DFT results

Compound; Symmetry; Case; Theory; Remark; Result
baddeleyite-type hafnium oxide; -; missing oxygen atom neighboring strontium on the hafnium site, O site with 3 Hf ligands, mean bond length 2.08 Å, net spin moment 0 μB when the charge is 0 and 1 μB when it is -1; r2SCAN + one-dimensional multiphonon theory with HSE06 coupling; such values missed their lab check badly, and real capture can be far faster; electron capture cross section by direct multiphonon emission at room temperature for the defect in charge state 0 8.2e-15 cm²
beta-Ga2O3; C2/m; S on O's site next to a vacancy of O, on the O site with 3 Ga neighbours at a mean 1.91 Å and the O site with 3 Ga neighbours at a mean 1.87 Å, net spin 1 μB at charge +1 and 0 μB at charge 0, in a metastable form at charge +1; HSE06 + one-dimensional multiphonon theory; "one charge is never the lowest (negative U); the host also self-traps holes; depends on where the coupling is taken; such values missed their lab check badly, and real capture can be far faster"; "direct non-radiative multiphonon capture cross-section for holes at room temperature, defect initially in charge state 0 4.5e-17 cm²; direct non-radiative multiphonon capture cross-section for holes at 150 K, defect initially in charge state 0 2.4e-17 cm²; direct non-radiative multiphonon capture cross-section for holes at 450 K, defect initially in charge state 0 9.6e-17 cm²; hole capture coefficient C_p at room temperature by direct multiphonon capture, initial charge state 0 2.7e-10 cm³/s; activation energy of the hole capture cross section near 300 K for charge state 0 0.04 eV"
bixbyite yttrium oxide; -; vanadium on the yttrium site, Y site with 6 O ligands, mean bond length 2.28 Å, net spin moment 1 μB when the charge is +1 and 2 μB when it is 0; r2SCAN + one-dimensional multiphonon theory with HSE06 coupling; "a real capture probably passes through an excited state; from an extrapolated curve; other routes probably dominate; depends on where the coupling is taken; such values missed their lab check badly, and real capture can be far faster"; electron capture cross section by direct multiphonon emission at room temperature for the defect in charge state +1 1.6e-16 cm²
aluminum nitride; -; antisite aluminum on the nitrogen sublattice, total magnetic moment 3 μB for q = +1 and 2 μB for q = 0; DD-r2SCAN + one-dimensional multiphonon theory with HSE06 coupling; "the carrier changes its orbital on the way; from an extrapolated curve; other routes probably dominate; such values missed their lab check badly, and real capture can be far faster"; electron capture cross section by direct multiphonon emission at room temperature for the defect in charge state +1 4.9e-21 cm²
gallium nitride; -; missing nitrogen atom neighboring arsenic on the nitrogen site, total magnetic moment 1 μB for q = +2 and 0 μB for q = +1; HSE06 + one-dimensional multiphonon theory; "one charge is never the lowest (negative U); such values missed their lab check badly, and real capture can be far faster"; "direct non-radiative multiphonon capture cross-section for holes at room temperature, defect initially in charge state +1 7.2e-17 cm²; direct non-radiative multiphonon capture cross-section for holes at 150 K, defect initially in charge state +1 1.7e-17 cm²; direct non-radiative multiphonon capture cross-section for holes at 450 K, defect initially in charge state +1 1.3e-16 cm²; hole capture coefficient C_p at room temperature by direct multiphonon capture, initial charge state +1 7.2e-10 cm³/s; activation energy of the hole capture cross section near 300 K for charge state +1 0.04 eV"
silicon; -; sodium interstitial defect neighboring a substitutional gold impurity, spin magnetic moments of 0 and 1 μB in charge states 0 and -1, respectively, metastable in charge state 0; HISS + one-dimensional multiphonon theory with HSE06 coupling; "the spin is unsure; a lower electronic state was found; the carrier changes its orbital on the way; other routes probably dominate; such values missed their lab check badly, and real capture can be far faster"; electron capture cross section by direct multiphonon emission at room temperature for the defect in charge state 0 1.4e-22 cm²
diamond-cubic Ge; Fd-3m; Ga on Ge's site next to In on Ge's site, net spin 0 μB at charge 0 and 1 μB at charge -1; DD-r2SCAN + one-dimensional multiphonon theory with HSE06 coupling; "the pair isn't bound at some charges; from an extrapolated curve; near or past the s-wave limit, so it only shows fast capture; such values missed their lab check badly, and real capture can be far faster"; direct non-radiative multiphonon capture cross-section for holes at room temperature, defect initially in charge state -1 1.5e-13 cm²
cubic indium oxide; -; missing indium atom neighboring titanium on the indium site, on In bonded to 6 O at 2.18 Å on average and In bonded to 6 O at 2.19 Å on average, magnetization 1 μB per cell at charge -1 and 0 μB per cell at charge -2, not the lowest-energy form at charge -1; HSE06 + one-dimensional multiphonon theory; "one charge is never the lowest (negative U); the carrier changes its orbital on the way; the host also self-traps holes; from an extrapolated curve; near or past the s-wave limit, so it only shows fast capture; such values missed their lab check badly, and real capture can be far faster"; "direct non-radiative multiphonon capture cross-section for holes at room temperature, defect initially in charge state -2 6.6e-14 cm²; direct non-radiative multiphonon capture cross-section for holes at 150 K, defect initially in charge state -2 7.8e-14 cm²; direct non-radiative multiphonon capture cross-section for holes at 450 K, defect initially in charge state -2 6.5e-14 cm²; hole capture coefficient C_p at room temperature by direct multiphonon capture, initial charge state -2 3.4e-07 cm³/s; activation energy of the hole capture cross section near 300 K for charge state -2 0.00 eV"
corundum (alumina); -; copper interstitial defect, total magnetic moment 0 μB for q = +1 and 1 μB for q = 0; DD-r2SCAN + one-dimensional multiphonon theory with HSE06 coupling; "one charge is never the lowest (negative U); from an extrapolated curve; other routes probably dominate; near or past the s-wave limit, so it only shows fast capture; such values missed their lab check badly, and real capture can be far faster"; electron capture cross section by direct multiphonon emission at room temperature for the defect in charge state +1 1.2e-13 cm²
4H-silicon carbide; -; missing carbon atom neighboring fluorine on the carbon site, C h site and C k site, spin polarization 1 μB at q=+2, 0 μB at q=+1, metastable atomic arrangement at q=+2; HSE06 + one-dimensional multiphonon theory; "it has rearranged away from the named sites; from an extrapolated curve; such values missed their lab check badly, and real capture can be far faster"; "direct non-radiative multiphonon capture cross-section for holes at room temperature, defect initially in charge state +1 4.2e-17 cm²; direct non-radiative multiphonon capture cross-section for holes at 150 K, defect initially in charge state +1 7.6e-18 cm²; direct non-radiative multiphonon capture cross-section for holes at 450 K, defect initially in charge state +1 8.4e-17 cm²; hole capture coefficient C_p at room temperature by direct multiphonon capture, initial charge state +1 3.8e-10 cm³/s; activation energy of the hole capture cross section near 300 K for charge state +1 0.05 eV"
beta-silicon nitride; -; missing nitrogen atom neighboring aluminum on the silicon site, N site with 3 Si ligands, mean bond length 1.74 Å, net spin moment 1 μB when the charge is -1 and 0 μB when it is -2; DD-r2SCAN + one-dimensional multiphonon theory with HSE06 coupling; "the pair isn't bound at some charges; other routes probably dominate; such values missed their lab check badly, and real capture can be far faster"; electron capture cross section by direct multiphonon emission at room temperature for the defect in charge state -1 7.6e-24 cm²
BN; F-43m; N on B's site, net spin 0 μB at charge 0 and 1 μB at charge -1; r2SCAN + one-dimensional multiphonon theory with HSE06 coupling; "a lower electronic state was found; such values missed their lab check badly, and real capture can be far faster"; electron capture cross section by direct multiphonon emission at room temperature for the defect in charge state 0 1.3e-17 cm²
zinc oxide; -; hydrogen interstitial defect neighboring fluorine on the oxygen site, total magnetic moment 1 μB for q = +1 and 0 μB for q = 0; r2SCAN + one-dimensional multiphonon theory with HSE06 coupling; "one charge is never the lowest (negative U); the pair isn't bound at some charges; one vibration describes it poorly; such values missed their lab check badly, and real capture can be far faster"; direct non-radiative multiphonon capture cross-section for holes at room temperature, defect initially in charge state 0 8.4e-16 cm²
rutile titanium dioxide; P42/mnm, no. 136; vanadium on the titanium site, total magnetic moment 0 μB for q = +1 and 1 μB for q = 0; r2SCAN + one-dimensional multiphonon theory with HSE06 coupling; "depends on the cell's size; the host also self-traps holes; other routes probably dominate; depends on where the coupling is taken; such values missed their lab check badly, and real capture can be far faster"; direct non-radiative multiphonon capture cross-section for holes at room temperature, defect initially in charge state 0 5.9e-17 cm²
HfZrO4; Pc; Si on Hf's site next to a vacancy of O, on the O site with 2 Hf + 1 Zr neighbours at a mean 2.11 Å, net spin 1 μB at charge +1 and 0 μB at charge 0, in a metastable form at charge +1; HSE06 + one-dimensional multiphonon theory; "it has rearranged away from the named sites; one charge is never the lowest (negative U); the host also self-traps holes; such values missed their lab check badly, and real capture can be far faster"; "direct non-radiative multiphonon capture cross-section for holes at room temperature, defect initially in charge state 0 1.1e-19 cm²; direct non-radiative multiphonon capture cross-section for holes at 150 K, defect initially in charge state 0 2.7e-20 cm²; direct non-radiative multiphonon capture cross-section for holes at 450 K, defect initially in charge state 0 4.8e-19 cm²; hole capture coefficient C_p at room temperature by direct multiphonon capture, initial charge state 0 8.4e-13 cm³/s; activation energy of the hole capture cross section near 300 K for charge state 0 0.08 eV"
zinc-blende GaAs; F-43m; Ga on As's site next to a vacancy of As, net spin 0 μB at charge +1 and 1 μB at charge 0, in a metastable form at charge 0; DD-r2SCAN + one-dimensional multiphonon theory with HSE06 coupling; "from an extrapolated curve; other routes probably dominate; such values missed their lab check badly, and real capture can be far faster"; electron capture cross section by direct multiphonon emission at room temperature for the defect in charge state +1 5e-15 cm²